First-principles data

| Compound | Space group | Case | Method | Remark | Result | experimental value |
|---|---|---|---|---|---|---|
| C | Fd-3m | (110) surface, 13.8 Å film, hydrogen-capped | vdW-DF2 | - | E_vac − E_CBM 0.80 eV | - |
| monoclinic Mo1 S6 W2 | Cm | two-dimensional (2D) nanosheet, 1-layer slab | PBE | - | ionization potential (IP) 5.65 eV | - |
| 3R-GaSe | - | - | PBE+D4 | doubtful: it includes the strain energy of another functional's geometry | heat of formation -0.54 eV atom⁻¹ | GaSe (phase not stated): formation enthalpy -146.4 kJ/mol (298 K) |
| rhombohedral Al6 Ni1 | R-3m | (11-20) face, d_slab = 5.6 Å | PBEsol | - | surface formation energy 1.26 J/m2 | - |
| CSi3 | P3m1 | (11-20) surface, 11.8 Å film | LDA | - | WF 4.76 eV | - |
| Fe2SeTe | P-6m2 | (11-20) surface, 6.0 Å film | PBE | - | spin polarization P close to the Fermi level -10.87 %; largest local magnetic moment (spin contribution) 2.426 μB | - |
| Co1 Hf1 | - | (110) slab, about 9 Å thick, with gallium in place of the outermost hafnium | PBEsol | - | distance from a substituted site to the nearest host atom in the film 2.599 Å | - |
| Li2TaNbO6 | C2 | - | PBE | doubtful: it includes the strain energy of another functional's geometry | excess enthalpy over a mechanical mixture of C2/m LiNbO3 and C2/m LiTaO3 0.718 meV per atom | - |